According to LAK on r2SCAN geometries, an O atom (bonded to 2 Ga and 2 Zn; 2.61 Å from the defect) at an O vacancy holding two H (charge +2; as one H on metal and a hydroxyl; the missing O was bonded to 2 Ga and 2 Zn; nearest metals Zn at 1.5 Å, Ga at 1.9 Å, Zn at 2.2 Å, Ga at 2.3 Å and Ga at 3.3 Å) in amorphous InGaZnO_x (In/Ga/Zn molar ratio 1/3/2) (remark: such values missed their lab check; a learned potential made the glass) has a quadrupole coupling C_Q of ¹⁷O of 1.76 MHz.

At the r²SCAN level, an O atom (bonded to 4 Zn; 3.81 Å from the defect) at an O vacancy with one H 2.3 Å away (charge -1; as H on metal; the missing O was bonded to 1 Ga and 3 Zn; the metals nearest to the vacant site are Zn at 1.3 Å, Ga at 1.5 Å, Zn at 2.0 Å, Zn at 2.4 Å and Zn at 3.5 Å) in amorphous ternary oxide containing gallium and zinc in a mole ratio of 1 to 5 (remark: such values missed their lab check; a learned potential made the glass; metals trap two of the electrons, and in HSE06 such forms are almost never as stable as charge +1) shows a quadrupole coupling C_Q of ¹⁷O of -2.22 MHz and a field-gradient asymmetry η of 0.66.

At the PBEsol with a finer k-mesh on r2SCAN+rVV10 geometries level, a polar Pca2_1 Hf0.5Zr0.5O2(001) slab between two RuAl(110) electrodes held at the same potential (8 cation planes thick, ordered alloy, CsCl-type RuAl strained to fit the film, abrupt single-domain model, polarization counted from cubic fluorite, with 1/2 O added and 1/2 H added for each outermost cation at its top interface, at the bottom electrode) (remark: the same calculation in r2SCAN+rVV10 missed its lab check; includes any change in the interface's bonding) shows a change in the electron barrier on polarization switching (pointing away from the electrode minus toward it) of -0.07 eV.

According to RPBE + harmonic transition-state theory on rescaled r2SCAN geometries and vibrations, a single B atom inserted into amorphous Ta4N5 (ensemble average over cells, tunneling effects ignored) (remark: not checked against measurements; a most stable site has a host atom moved to another place, and a lower one may have been missed; the chain of hops may not join up in DFT; for H in metallic glasses such barriers are mostly above the measured ones; a learned potential made the glass; may be off by several orders of magnitude) has a log10 of the diffusivity in m²/s (25 °C) of -53.1, a log10 of the diffusivity in m²/s (100 °C) of -43.7 and a log10 of the diffusivity in m²/s (400 °C) of -27.1.

According to HSE06 ΔSCF on r2SCAN+rVV10 geometries, an N atom (in C7H12HfNO; bonded to 2 C and Hf; accepting an H bond from O) of the adsorbed product of the step O-Hf(C5H5)(NMe2)2* + H2O → O-Hf(C5H5)(NMe2)(OH)* + HNMe2 (earlier: HfCp(NMe2)3 binds at O-H and loses NMe2 as HNMe2) on hydroxylated monoclinic ZrO2(001), with 7.5 bridging OH per nm² (coverage 0.93 per nm²) (remark: not checked against measurements; the product may have lower forms) has a core-level N 1s binding-energy shift (relative to N bonded to 2 C and Hf in gaseous HfCp(NMe2)3, a mean over 3 such atoms) of -0.48 eV.

At the r2SCAN on HSE06 geometries level, the Nb–Al complex (Nb_Hf–Al_Hf) in monoclinic HfO2 (charge -1, spin 1/2, about C1 symmetry, nucleus: O with 2 Hf at 2.04 to 2.11 Å and 1 Nb at 2.06 Å, 2.06 Å from the atom with the most spin) shows a quadrupole coupling eQVzz/h of ¹⁷O of -1.34 MHz and a net spin on the atom (in its Voronoi cell) of 0.027 electrons.

According to LC-ωPBE-D3(BJ)/SMD//B3LYP-D4, HF attack with H3O⁺ on the Ge-Ge bond of Ge(GeH3)3-GeH3 in aqueous solution (germanium cluster model) (explicit solvation +3 H2O, 1 M etchant, components pre-bound, dissociative mechanism) (remark: this method missed its lab check; ωB97M-V's barriers for Ge and SiGe are far above those from measured etch rates) has a Gibbs energy barrier at 25 °C (largest rise from the reactants or any minimum reached first) of 174.5 kJ/mol and a log10 of the Eyring rate per bond in s⁻¹ (25 °C, 1 mol/L of preassociated etchant) of -17.8.

According to r²SCAN, a Zn atom (with a share of the trapped electrons; neighbours O at 1.94, 1.99 and 2.11 Å; nearest metal Ga at 2.40 Å; 1.74 Å from the defect) at an O vacancy with one H 3.8 Å away (charge -1; as H on metal; the missing O was bonded to 2 Ga and 1 Zn; the metals nearest to the vacant site are Zn at 1.7 Å, Ga at 1.8 Å, Zn at 2.1 Å, Zn at 2.4 Å and Zn at 2.8 Å) in amorphous ternary oxide containing gallium and zinc in a mole ratio of 1 to 2 (remark: not checked against measurements; a learned potential made the glass; metals trap two of the electrons, and in HSE06 such forms are almost never as stable as charge +1; without the cell's charged background, about 0.2 eV higher per unit of positive charge; with the core hole its sign may differ) has an initial-state Zn 1s binding-energy shift (relative to its element's mean in the defect-free film) of 0.47 eV and an initial-state Zn 1s binding-energy shift (relative to the same atom without the defect) of 0.26 eV.

At the harmonic transition-state theory on r2SCAN+rVV10//rev-vdW-DF2 level, the reaction H2O* → OH* + H* on Si-terminated NiSi2(111) precovered with 15.6 Si per nm² (1.15 nm² cell) (remark: the same calculation in rev-vdW-DF2 missed its lab check on clean surfaces' barriers; the surface itself rearranges) shows a log10 of the forward rate constant in s⁻¹ (200 °C) of 7.9, a log10 of the forward rate constant in s⁻¹ (300 °C) of 8.4, a log10 of the forward rate constant in s⁻¹ (400 °C) of 8.7 and a log10 of the reaction probability per collision from the gas (300 °C) of -4.2.

According to r2SCAN on r2SCAN+rVV10 geometries, a Ni atom (in C3NiO3; bonded to 3 C, and to O of the surface) of the adsorbed product of the step Ni(CO)4 → Ni(CO)3* + CO on α-cristobalite SiO2(101) surface with 4.9 single silanol groups per nm² (0.61 nm⁻² coverage) (remark: the product may have lower forms) has a Bader charge of Ni (ground state) of 0.57 e, a Bader charge of Ni (with the core hole, counting its charge) of 0.68 e and an adsorbate's gain of Bader electrons with the core hole (which overstates the charge transfer) of 0.08.

At the HSE level, V_O near the a-SiO2/a-InGaZnO4 interface (0.8 Å into the amorphous InGaZnO4 from interface 1, total charge +2, reaction: among the atoms of H in the O vacancy + H on a nearby anion, a step that breaks Zn-O, Zn-O, O-H and Si-H and forms Ga-O, Zn-O, Zn-O, O-H and Si-H) (remark: one path at one site in one model; may include a change elsewhere in the stack; only one step of a longer route, starting from an intermediate; the reactants have a lower arrangement; not checked against measurements) shows a reaction energy (final less initial state) of 0.10 eV.

At the r2SCAN on HSE06 geometries level, substitutional Fe in diamond (C) (charge -1, spin 1/2, about C3v symmetry, nucleus: C with 4 C at 1.49 to 1.55 Å, 2.64 Å from the atom with the most spin, mean of 3 alike) shows a net spin on the atom (in its Voronoi cell) of 0.019 electrons.